ordered In₀.₆Al₀.₄P(010) slab (space group Cm), 4.0 Å slab by HSEsol -> ionization potential 6.16 eV
Ta₂Se₃(110) slab (space group P2₁/m), 8.9 Å slab by r2SCAN -> ionization potential 3.70 eV
ordered In₀.₈Ga₀.₂As(112̄0) slab (space group R3m), 4.2 Å slab by r2SCAN -> ionization potential 5.38 eV
ZnBi₂O₄(010) slab (space group C2/m), 5.1 Å slab by PBEsol -> ionization potential 5.00 eV
RbSr₂BiO₅(100) slab (space group Immm), 6.3 Å slab by HISS+SOC -> ionization potential 5.72 eV
SnHgSe₂ (space group R3m), atomically thin sheet, 2-layer slab by r²SCAN+D3(BJ) (remark: doubtful) -> ionization potential 4.26 eV
BeCdHgTe₃(010) slab (space group Cm), 6.5 Å slab by r2SCAN -> ionization potential 5.41 eV
MgHg₂SSe₂(100) slab (space group Cmc2₁), 12.7 Å slab by PBEsol -> ionization potential 5.88 eV
Sr₂CrN₃(001) slab (space group P1̄), 12.1 Å slab by r²SCAN+rVV10 -> ionization potential 3.36 eV
InAl₂As₂Sb(100) slab (space group I4̄m2), 10.6 Å slab by PBEsol -> ionization potential 4.89 eV
RuSeTe(001) slab (space group P2₁/c), 12.3 Å slab by HSE06 -> ionization potential 5.22 eV
SrTeO4 (space group C2/c), (001) surface, 6.2 Å film by PBEsol -> ionization potential 6.09 eV